{"formula": "VNbCo6", "sg": "P-6m2", "case": "on the lattice of VCrCo6", "xc": "PBEsol+SOC", "D(E) averaged from about 0.2 eV below to about 0.2 eV above E_F [states/eV per atom]": 0.826}
{"formula": "Rb2Li2RhO4", "sg": "C2/m", "xc": "SevenNet-l3i5 (machine-learned potential)", "volume [Å³/atom]": 14}
{"formula": "MgPbHg6Se8", "sg": "Pm", "case": "in the CdPbHg6Se8 lattice", "xc": "LDA", "remark": "doubtful: the gap is so narrow that the bands may be crossed or inverted", "theoretical E_g^dir [eV]": 0.457}
{"formula": "distorted-rutile niobium dioxide", "sg": "I4_1/a", "case": "sheared by +1.2% between the [001] and [110] axes", "xc": "HSE06", "lowest optical phonon frequency at Γ (imaginary shown as negative) [cm-1]": 75.39}
{"formula": "Nb3WCN2", "sg": "Imm2", "xc": "r2SCAN", "spectral reflectance at 589 nm [%]": 58.45, "refractive index at a wavelength of 589 nm": 3.765, "refractive index at a wavelength of 193 nm": 1.887, "k at 193 nm": 2.080}
{"formula": "yttrium oxybromide", "sg": "R-3m", "xc": "LDA", "theoretical E_g^dir [eV]": 3.992}
{"formula": "LiIrSn2O6", "sg": "R3", "xc": "MACE-MPA-0 (machine-learned potential)", "incompressibility [GPa]": 105}
{"formula": "cadmium aluminate", "sg": "P2_1/m", "xc": "r2SCAN", "effective mass of electrons [m0]": 0.39}
{"formula": "Li2MgPbS4", "sg": "I-4", "xc": "HSE06", "ρ [g/cm^3]": 3.403, "mean distance to the closest neighbouring atom [Å]": 2.443, "unit-cell edge length a [Å]": 5.701, "length of lattice vector c [Å]": 11.22, "average nearest-neighbor distance at the 4-coordinate Pb site [Å]": 2.488}
{"formula": "TiMoSi2C4", "sg": "P3m1", "xc": "r2SCAN", "D(E) averaged from about 0.2 eV below to about 0.2 eV above E_F [states/eV per atom]": 0.225, "G_H [GPa]": 92.38, "VRH-averaged elastic modulus E [GPa]": 241.0, "second-order elastic constant C11 [GPa]": 359.6, "second-order elastic constant C12 [GPa]": 138.7, "second-order elastic constant C13 [GPa]": 122.1}
{"formula": "PbBeZnSe3", "sg": "P3m1", "xc": "PET-OMat-S (machine-learned potential)", "remark": "without LO-TO splitting", "ω_max(Γ) [cm-1]": 407}
{"formula": "half-Heusler TiPtGe", "sg": "F-43m", "case": "+0.75% uniaxial strain along [110]", "xc": "r2SCAN", "hole effective mass (harmonic mean over directions) [m0]": 0.624, "total energy per atom referenced to zero strain [meV per atom]": 0.576, "tension-positive uniaxial stress [GPa]": 1.410}
{"formula": "Rb2NiPbO4", "sg": "P2/m", "xc": "HSE06", "magnetic moment [Bohr magnetons per atom]": 0.2}
{"formula": "PtCu2", "sg": "P-3m1", "xc": "BLYP+SOC", "D(E) averaged from about 0.2 eV below to about 0.2 eV above E_F [states/eV per atom]": 0.362}
{"formula": "Tl2FeFCl3", "sg": "Immm", "xc": "vdW-DF2", "remark": "not the ground state", "magnetic moment [Bohr magnetons per atom]": 0.6}
{"formula": "La3Ni2S6", "sg": "I4/mmm", "case": "biaxially strained by +2.4% in the (001) plane, cell otherwise fixed", "xc": "PET-OMat-S (machine-learned potential)", "total energy per atom referenced to zero strain [meV per atom]": 13.31, "⟨σ_∥⟩ (tension positive) [GPa]": 3.890}
{"formula": "Ge2SeTe", "case": "nanosheet, ε_biax = +1.5% in plane", "xc": "PET-OMAD-S (machine-learned potential)", "lowest optical phonon frequency at Γ (imaginary shown as negative) [cm-1]": 64.33}
{"formula": "SrCr2V2O8", "sg": "P1", "xc": "PBE+U", "formation energy [eV/atom]": -2.5}
{"formula": "Mg2CdGeS4", "sg": "Cm", "xc": "rev-vdW-DF2", "D(E) averaged from about 0.2 eV below to about 0.2 eV above E_F [states/eV per atom]": 0.025}
{"formula": "Sr6TeS4Se", "sg": "C2/m", "case": "at 2 GPa", "xc": "SCAN", "hole effective mass (harmonic mean over directions) [m0]": 0.523}
{"formula": "Hf5Ga2C3", "sg": "R-3m", "case": "biaxial ε_∥ = -0.8%, (10-10) plane", "xc": "r2SCAN", "unit-cell edge length a [Å]": 3.285, "length of lattice vector c [Å]": 49.23, "ρ [g/cm^3]": 11.63, "mean distance to the closest neighbouring atom [Å]": 2.378, "d_min(Hf–first shell) [Å]": 2.218, "longest Hf–X distance (X = first-shell neighbor) [Å]": 2.348}
{"formula": "Fe6In2SnPb3", "sg": "Imm2", "case": "at 9 GPa", "xc": "LDA", "remark": "not the ground state", "magnetic moment [Bohr magnetons per atom]": 0.9}
{"formula": "Cs6AgAuSe2", "sg": "P-6m2", "xc": "AM05", "formation energy [eV/atom]": -0.7}
{"formula": "Ir7Al", "sg": "I4/mmm", "xc": "HSE12", "D(E) averaged from about 0.2 eV below to about 0.2 eV above E_F [states/eV per atom]": 0.456}